Task: estimate the OFR2 result for Ti2WSn (space group Cmcm) (+2.25% shear strain between [010] and [001]).
Answer: D(E) averaged from about 0.2 eV below to about 0.2 eV above E_F 0.382 states/eV per atom

Task: estimate the GGA-PBEsol result for tetragonal Pd2 S1 Se1 (space group P-4m2).
Answer: D(E) averaged from about 0.2 eV below to about 0.2 eV above E_F 0.299 states/eV per atom, mean Fermi velocity ⟨v_F⟩ 2.083 10⁵ m/s, Hill shear modulus 15.82 GPa, E_VRH 45.17 GPa, c11 132.9 GPa and c12 55.57 GPa

Task: estimate the LDA result for 1T-WSe2 (space group P-3m1).
Answer: D(E) averaged from about 0.2 eV below to about 0.2 eV above E_F 0.434 states/eV per atom and mean Fermi velocity ⟨v_F⟩ 3.975 10⁵ m/s

Q: What does LDA give for rhombohedral Fe2 Mn3 Ni2 (space group R3m)?
A: The D(E) averaged from about 0.2 eV below to about 0.2 eV above E_F is 1.570 states/eV per atom.